rVV10 gives C5Br8F4N2O [C2/c, No. 15] a hole mass (harmonic mean over directions) of 2.583 m_e.
r²SCAN+D3(BJ) predicts that Sn3SiS4Se4 [P2/m, No. 10] (remark: doubtful) has a hole mass (harmonic mean over directions) of 0.512 m_e.
r²SCAN gives β′-MoO3 (P = 4.5 GPa) (remark: doubtful) a hole mass (harmonic mean over directions) of 2.313 m_e.
r²SCAN+D3(BJ) gives C38H22 [P21/c, No. 14] (remark: doubtful: the cell isn't fully relaxed) a hole mass (harmonic mean over directions) of 3.010 m_e.
HSE06 gives Hf3Si2GeN8 [Cm, No. 8] (P = 10 GPa) (remark: doubtful) a hole mass (harmonic mean over directions) of 0.801 m_e.
r²SCAN predicts that CuFeBr2I2 [P1, No. 1] (+2% isotropic strain within the (001) plane) (remark: doubtful) has a hole mass (harmonic mean over directions) of 2.537 m_e.
r²SCAN predicts that HgZnTe2 [Pm, No. 6] has a hole mass (harmonic mean over directions) of 0.131 m_e.
r²SCAN+D3(BJ) predicts that C28H30O2S2 [P-1] has a hole mass (harmonic mean over directions) of 2.191 m_e.
HSE06 predicts that KLiSe [P4/nmm] (remark: doubtful) has a hole mass (harmonic mean over directions) of 1.004 m_e.
r²SCAN predicts that UCd2O5 [C2/c, No. 15] (+3% equibiaxial strain in (001), other strain components zero) has a hole mass (harmonic mean over directions) of 2.339 m_e, an energy relative to the unstrained cell of 20.82 meV/atom and a mean in-plane stress, positive in tension of 7.225 GPa.
r²SCAN gives zinc-blende SiGe [F-43m] (+2% uniaxial strain along [001], other dimensions held) a hole mass (harmonic mean over directions) of 0.153 m_e, an energy relative to the unstrained cell of 3.693 meV/atom and a uniaxial stress, positive in tension of 2.898 GPa.
rSCAN predicts that RbPbBi [P63mc, No. 186] has a hole mass (harmonic mean over directions) of 0.251 m_e.
WC predicts that PbBe3S3Se [Pmm2, No. 25] has a hole mass (harmonic mean over directions) of 0.461 m_e.
PBEsol predicts that GaAl5P5As [P3m1, No. 156] has a hole mass (harmonic mean over directions) of 0.364 m_e.
MVS gives NaCaInF6 [P3, No. 143] (remark: doubtful) a hole mass (harmonic mean over directions) of 6.114 m_e.
r²SCAN+rVV10 predicts that WTe2 [P-6m2, No. 187] (-1.5% isotropic strain within the (0001) plane) (remark: doubtful: two programs disagree under rev-vdW-DF2) has a hole mass (harmonic mean over directions) of 0.623 m_e.
SCAN gives Mg4CdZnS6 [P2/m, No. 10] a hole mass (harmonic mean over directions) of 0.793 m_e.
LDA predicts that Ti2SnZrS8 [P3m1, No. 156] (remark: doubtful: the gap is so narrow that the bands may be inverted) has a hole mass (harmonic mean over directions) of 0.828 m_e.
GLLB-SC gives POF [P21, No. 4] ([001] axis strained uniaxially by +1.2%) a hole mass (harmonic mean over directions) of 1.432 m_e.
TM predicts that Pb4SSe2Te [I-42m, No. 121] has a hole mass (harmonic mean over directions) of 0.540 m_e.
mBJ predicts that Sr2NiWO6 [I4/m] (remark: doubtful) has a hole mass (harmonic mean over directions) of 0.787 m_e.
GLLB-SC gives AgC6F5 [Cmcm, No. 63] (shear strain of +3.38% between the [001] and [100] directions) a hole mass (harmonic mean over directions) of 1.259 m_e.
PBEsol predicts that Sc2O3 [Pbca] (+3.6% biaxial strain in the (100) plane, other dimensions held) (remark: doubtful) has a hole mass (harmonic mean over directions) of 1.504 m_e.
SOGGA11 gives MoSe2 [P-6m2] a hole mass (harmonic mean over directions) of 1.216 m_e. In the lab, MoSe2 (phase not stated) shows a hole mass of 0.67 m_e (monolayer, spin-resolved, lighter of two spin-split valence bands).